| Formula | Case | Method | Remark | Upper-limit estimate of log10(k_∞ / s⁻¹) at T = 200 °C | Upper-limit estimate of log10(k_∞ / s⁻¹) at T = 300 °C | Upper-limit estimate of log10(k_∞ / s⁻¹) at T = 400 °C |
|---|---|---|---|---|---|---|
| the gas-phase reaction Ag(allyl) → Ag + allyl | - | a collision-limit estimate on CCSD(T)//PBE0-D3(BJ) | not checked against measurements; the program warned about an electronic state | 1.0 | 3.5 | 5.3 |
| gas-phase reaction BiH2(NEtMe) → BiH2 + NEtMe | - | a collision-limit estimate on PBE0-D3(BJ) | not checked against measurements | 1.8 | 4.7 | 6.7 |
| gas-phase reaction Zr(OiPr)4 → Zr(OiPr)3 + OiPr | - | a collision-limit estimate on ωB97M(2)//PBE0-D3(BJ) | not checked against measurements | -32.7 | -23.4 | -16.8 |
| gas-phase reaction AsH2(NiPr2) → AsH2 + NiPr2 | - | a collision-limit estimate on r2SCAN-D4//PBE0-D3(BJ) | not checked against measurements | -1.5 | 2.1 | 4.5 |
| gas-phase reaction RuCpI(CO)2 → RuI(CO)2 + Cp | - | a collision-limit estimate on PBE0-D3(BJ) | not checked against measurements | -18.2 | -11.3 | -6.5 |
| gas-phase reaction AlBr3(PH3) → AlBr3 + PH3 | - | a collision-limit estimate on PBE0-D3(BJ) | not checked against measurements | 8.0 | 9.6 | 10.8 |
| gas-phase reaction GaF → Ga + F | - | a collision-limit estimate on r2SCAN-D4//PBE0-D3(BJ) | not checked against measurements | -48.9 | -37.7 | -29.8 |
| gas-phase reaction Ga(OiPr) → Ga + OiPr | - | a collision-limit estimate on CCSD(T)//PBE0-D3(BJ) | not checked against measurements | -28.8 | -20.9 | -15.4 |
| gas-phase reaction GeBr4 → GeBr3 + Br | - | a collision-limit estimate on ωB97M(2)//PBE0-D3(BJ) | not checked against measurements | -15.7 | -9.9 | -5.8 |
| gas-phase reaction Y(NHtBu)3 → Y(NHtBu)2 + NHtBu | - | a collision-limit estimate on CCSD(T)//PBE0-D3(BJ) | not checked against measurements | -21.9 | -14.3 | -9.0 |
| gas-phase reaction AlH2(NHMe) → AlH2 + NHMe | - | a collision-limit estimate on PBE0-D3(BJ) | not checked against measurements | -25.9 | -18.2 | -12.8 |
| the gas-phase reaction GaMe2(NHMe) → GaMe2 + NHMe | - | a collision-limit estimate on ωB97M(2)//PBE0-D3(BJ) | not checked against measurements | -21.5 | -14.5 | -9.5 |
| gas-phase reaction InMe2Cl → InMeCl + Me | - | a collision-limit estimate on ωB97M-V//PBE0-D3(BJ) | not checked against measurements | -11.1 | -6.0 | -2.3 |
| gas-phase reaction NbCl4(OEt) → NbCl4 + OEt | - | a collision-limit estimate on r2SCAN-D4//PBE0-D3(BJ) | not checked against measurements | -15.8 | -9.6 | -5.3 |
| gas-phase reaction AlMe2(hmds) → AlMe2 + hmds | hmds: bis(trimethylsilyl)amido | a collision-limit estimate on ωB97M-V//PBE0-D3(BJ) | not checked against measurements | -32.7 | -23.5 | -17.0 |
| gas-phase reaction Ti(vinyl)(OMe)3 → Ti(OMe)3 + vinyl | - | a collision-limit estimate on PBE0-D3(BJ) | not checked against measurements | -8.4 | -3.3 | 0.3 |